According to HSE06 hybrid DFT, O vacancy near the amorphous Hf0.5Zr0.5O2/amorphous SiO2 interface (0.3 Å from interface 1 on the amorphous Hf0.5Zr0.5O2 side) (remark: one site in one model; a lower structure may be missing; this method missed its lab check) has a trap energy E_T − E_V for the +2/0 transition, with respect to the a-Hf0.5Zr0.5O2 valence band of 3.26 eV.